First-principles data

At the r2SCAN+rVV10 level, a shorted capacitor of (0001)-oriented wurtzite-type GaN with (001)-oriented, NiO₂-terminated LaNiO₃ electrodes (8 cation planes thick, cubic perovskite LaNiO3 strained to fit the film, single domain, at the interface that the polarization points away from) (remark: not checked against measurements; an electrode reconstructed; an interface reacted) shows an areal density of N-N bonds of 2.3 per nm², a shortest length of N-N bonds of 1.10 Å and a mean length of N-N bonds of 1.10 Å.